First-principles data

Q: What does HISS give for Pb substituting for Sn in orthorhombic SnGe$_{5}$Si$_{2}$ (space group Pmm2, no. 25) (1-in-4 replacement)?
A: The theoretical largest energy gap near the Fermi level is 0.787 eV and the theoretical HOMO-LUMO gap is 0.787 eV.